Computed values

[r²SCAN] RbNaAg2Se2 (P-3m1): mean electron effective mass = 0.08 electron masses
[optB88-vdW] SnGeSeTe (Pmc21): mean electron effective mass = 0.26 electron masses
[GLLB-SC] TiSiC₂ (P3m1) (remark: doubtful): mean electron effective mass = 0.38 electron masses
[GGA-PBEsol] BeHgCdTe₃ (Imm2): mean electron effective mass = 0.07 electron masses
[r²SCAN] Cu₂HgSiSe₃S (Cm): mean electron effective mass = 0.09 electron masses
[r2SCAN+rVV10] Zr₂PtS₃Se₃ (P3m1): mean electron effective mass = 0.60 electron masses
[HSE] CdHe₂SnF₆ (Fm3̄m): mean electron effective mass = 0.48 electron masses
[optB88-vdW] CsSrInI₆ (P312) (remark: doubtful: it relaxed to a cell whose proportions differ from the given one's by over 8%): mean electron effective mass = 0.58 electron masses
[SCAN+rVV10] FrLi3S2 (P-3m1): mean electron effective mass = 0.39 electron masses
[GGA-PBEsol] Mg₂Zn₃S₂Te₃ (R3m): mean electron effective mass = 0.15 electron masses
[r2SCAN+D4] BaAs₂O₄ (R3̄m): mean electron effective mass = 1.67 electron masses
[HSEsol+SOC] TlInSe₂O₆F₂ (Pm): mean electron effective mass = 0.61 electron masses
[GGA-PBEsol] Sr₃SSe₂ (P3̄m1): mean electron effective mass = 0.38 electron masses
[r²SCAN] Zn₂Sn₂GeO₈ (C2): mean electron effective mass = 0.26 electron masses
[MS-B86bl] BaCdF4 (Cmcm): mean electron effective mass = 0.56 electron masses
[r²SCAN] Tl₂ZnF₄ (I4/mmm): mean electron effective mass = 0.46 electron masses